BaAgIn2Sn in I4mm
functional: r2SCAN
E$_{f}$: -0.50 eV/atom

Fe$_{3}$Co$_{4}$Al in No. 123
functional: r2SCAN
remark: metallic, and in good metals electrons carry most of the heat
PBEsol Wiedemann-Franz electronic thermal conductivity κ$_{el}$ at 300 K: 170 W/m·K
bulk modulus divided by modulus of rigidity: 1.67
longitudinal wave speed c$_{L}$: 6.84 km/s
transverse speed of sound: 3.95 km/s
average sound velocity: 4.38 km/s
T$_{Debye}$: 579 K
κ$_{ph}$,min: 1.6 W/m·K

MgAg$_{7}$ in No. 225
functional: r2SCAN
interband imaginary permittivity ε″ at 0.5 eV: 23
interband imaginary permittivity ε″ at 0.75 eV: 6.5
interband imaginary permittivity ε″ at 1 eV: 3.1
interband imaginary permittivity ε″ at 1.25 eV: 1.9
interband imaginary permittivity ε″ at 1.5 eV: 1.4
interband imaginary permittivity ε″ at 2 eV: 1.1

InTa$_{4}$S$_{8}$ in No. 194
functional: HSE06
calculated band gap including spin-orbit coupling: 0.00 eV